Simulation summary

Calculations on Ba2Cu (C2/m) with r²SCAN yield a magnetisation of 0.015 T and a spin polarisation at Fermi level of 10 %.
Calculations on Au6SnBi (Pmm2, orthorhombic) with r²SCAN yield a mean Bader charge (Au) of -0.26 e, a mean Bader charge (Sn) of 0.78 e and a mean Bader charge (Bi) of 0.75 e.
With r²SCAN, we obtain for Ba3AgF7 (Cmcm, orthorhombic) an electron mass (along c) of 0.61 m_e, an electron mass (along b) of 0.65 m_e and an electron mass (along a) of 0.66 m_e.
With HSE, we obtain for Ba6AgSb2I3 (C2/m, monoclinic) a sizes of the largest moments within atomic spheres (Ag) of 0.13 μB.
With r²SCAN, we obtain for Sc3Co (Pnma, orthorhombic) a log moment slope with log volume of 6.05 and a hydrostatic bulk modulus of 64.9 GPa.
Calculations on KCu2TaS4 (Ama2, orthorhombic) with r²SCAN yield a mean Bader charge (K) of 0.88 e, a mean Bader charge (Cu) of 0.47 e, a mean Bader charge (Ta) of 1.92 e and a mean Bader charge (S) of -0.94 e.
With r²SCAN, we obtain for Sr3Au2Al7 (R-3m, rhombohedral) an interband ε2 (3 eV) of 12 and an interband ε2 (5 eV) of 4.3.
With r2SCAN+SOC, we obtain for Bi3InTe6 (Cmc2_1, orthorhombic) a valence spin splitting of 49 meV, a conduction spin splitting of 87 meV and a conduction spin splitting coefficient α of 2.2 eV Å.
With r²SCAN, we obtain for LaMgAuZn (F-43m, cubic) a states at the Fermi level of 0.49 per eV per atom.
Calculations on Mg2ZnSeS2 (Cmc2_1, orthorhombic) with r2SCAN shifted to the HSE06 gap yield a refractive index at long wavelengths of 2.12, an electronic permittivity of 4.48, a refractive index at 589 nm of 2.20, a birefringence at long wavelengths of 0.027, a birefringence at 589 nm of 0.034 and a Abbe number of 20.
Calculations on Mg2GaTaN4 (Pmn21) with HSE yield a calculated least direct gap of 4.50 eV, a calculated band gap with spin-orbit coupling of 4.32 eV and a calculated least direct gap with spin-orbit coupling of 4.47 eV.
Calculations on Ba2Sr3Ge3Si4 (P-62m, hexagonal) with r²SCAN yield a plasma frequency of 2.28 eV, a rms Fermi velocity of 4.82 ×10⁵ m/s, a resistivity times mean free path of 47.5 ×10⁻¹⁶ Ω m², a lowest plasma frequency of 0.81 eV, a highest plasma frequency of 3.77 eV and a resistivity times mean free path along best axis of 17.8 ×10⁻¹⁶ Ω m².
Calculations on Ga2Se5 (I4/m) with r2SCAN+rVV10 shifted to the HSE06 gap yield a refractive index at long wavelengths of 3.17, an electronic permittivity of 10.0, a refractive index at 589 nm of 3.76, a birefringence at long wavelengths of 0.701, a birefringence at 589 nm of 1.219 and an onset of direct absorption at 1 per μm of 2.36 eV.
With r²SCAN, we obtain for Sr2MgPd3As4 (P-4m2, tetragonal) an interband ε2 (0.5 eV) of 53, an interband ε2 (0.75 eV) of 39, an interband ε2 (1 eV) of 25, an interband ε2 (1.25 eV) of 22, an interband ε2 (1.5 eV) of 11 and an interband ε2 (2 eV) of 5.2.
Calculations on Ti5CuBi3 (P6_3/mcm, hexagonal) with r²SCAN yield a states at the Fermi level of 0.55 per eV per atom.
With r2SCAN+rVV10, we obtain for RbSrAs (P4/nmm, tetragonal) a nearest neighbours (Sr–As) of 3.11 Å and a nearest neighbours (Rb–As) of 3.40 Å.
With r²SCAN, we obtain for LiCu2P2 (I4/mmm, tetragonal) an electrons per atom (filled shells, Cu 3d) of 9.7, a band centre from the Fermi level (filled shells, Cu 3d) of -3.71 eV, an electrons per atom (filled shells, P 3p) of 4.1 and a band centre from the Fermi level (filled shells, P 3p) of -4.53 eV.
Calculations on MnPd7Sb2Te2 (I4/mmm, tetragonal) with r²SCAN yield a plasma frequency of 4.37 eV, a rms Fermi velocity of 6.21 ×10⁵ m/s, a resistivity times mean free path of 17.3 ×10⁻¹⁶ Ω m², a lowest plasma frequency of 2.70 eV, a highest plasma frequency of 5.00 eV and a resistivity times mean free path along best axis of 13.5 ×10⁻¹⁶ Ω m².
With r²SCAN, we obtain for Y12Ni6Sn (Im-3, cubic) a site moments (Ni) of 0.08 μB.
Calculations on ScHf2Fe4Ge4 (Immm, orthorhombic) with r²SCAN yield a largest spin moment within a sphere of 2.37 μB and a best other order less best altermagnet of -5.0 meV per magnetic atom.
With r²SCAN, we obtain for Y5ScRu6 (Immm, orthorhombic) a nearest neighbours (Y–Ru) of 2.85 Å and a nearest neighbours (Sc–Ru) of 2.86 Å.
With HSE, we obtain for CsRb3K4Br8 (R-3m, rhombohedral) a calculated band gap of 5.55 eV.
With r²SCAN, we obtain for Tb5Au2Sb (I4/mcm) an electrons outside the atoms per formula unit of 0.10.
With r²SCAN, we obtain for theta-Al2O3 (C2/m, monoclinic) an elastic constant (C44) of 82.2 GPa, an elastic constant (C55) of 113 GPa, an elastic constant (C66) of 133 GPa, an elastic constant (C15) of -30.5 GPa, an elastic constant (C25) of 15.9 GPa and an elastic constant (C35) of 17.2 GPa.